Q: What does RPBE give for a Ti-for-Al substitution in AlGaLi2O4 in C2221 (12.5% Ti-doped) (remark: doubtful)?
A: The net μ_spin per cell is 0.926 Bohr magnetons.

Task: estimate the r2SCAN result for Bi2Sb4Se6Te3 in C2/m.
Answer: electron effective mass m* 0.13 m₀